DFT results

r²SCAN run on amorphous phase of In-Ga-Zn-O with 1:3:2 cation stoichiometry, 36 Ga atoms, pristine, quenched model 6 (remark: such values missed their lab check; a learned potential made the glass) finished: mean absolute ⁷¹Ga NQCC (C_Q) over all Ga nuclei = 16.2 MHz, mean absolute ⁷¹Ga C_Q of the 26 GaO4 sites = 16.7 MHz, mean absolute ⁷¹Ga C_Q of the 10 GaO5 sites = 14.9 MHz
r²SCAN run on amorphous gallium zinc oxide with an atomic Ga:Zn ratio of 1:5, 12 Ga atoms, pristine, quenched model 5 (remark: such values missed their lab check; a learned potential made the glass) finished: mean absolute ⁷¹Ga NQCC (C_Q) over all Ga nuclei = 13.7 MHz
r²SCAN run on amorphous phase of In-Ga-Zn-O with 2:1:2 cation stoichiometry, 14 Ga atoms, pristine, quenched model 5 (remark: such values missed their lab check; a learned potential made the glass) finished: mean absolute ⁷¹Ga NQCC (C_Q) over all Ga nuclei = 16.3 MHz, mean absolute ⁷¹Ga C_Q of the 11 GaO4 sites = 16.8 MHz, mean absolute ⁷¹Ga C_Q of the 3 GaO5 sites = 14.2 MHz
LAK on r2SCAN geometries run on amorphous indium gallium oxide with an atomic In:Ga ratio of 1:5, defect-free (remark: such values missed their lab check; a learned potential made the glass) finished: gallium-71 mean absolute C_Q (max of 8 quenched samples) = 18.7 MHz, 1σ spread in mean magnitude of C_Q for ⁷¹Ga between 8 independently quenched samples = 0.9 MHz
r²SCAN run on amorphous gallium zinc oxide with an atomic Ga:Zn ratio of 1:1, 36 Ga atoms, pristine, quenched model 7 (remark: such values missed their lab check; a learned potential made the glass) finished: mean absolute ⁷¹Ga NQCC (C_Q) over all Ga nuclei = 16.6 MHz, mean absolute ⁷¹Ga C_Q of the 31 GaO4 sites = 16.5 MHz, mean absolute ⁷¹Ga C_Q of the 4 GaO5 sites = 17.5 MHz